DFT results

PBEsol+D3(BJ) predicts that Si3GeO8 in Cc, monoclinic (remark: doubtful: it includes the strain energy of another functional's geometry) has a ΔH_mix relative to SiO2 (C2/c) and GeO2 (C2/c) of 11.02 meV/atom.
r2SCAN+D3(BJ)-ATM predicts that SiGeO4 in P1, triclinic (remark: doubtful: it includes the strain energy of another functional's geometry) has a ΔH_mix relative to SiO2 (C2/c) and GeO2 (C2/c) of 11.54 meV/atom.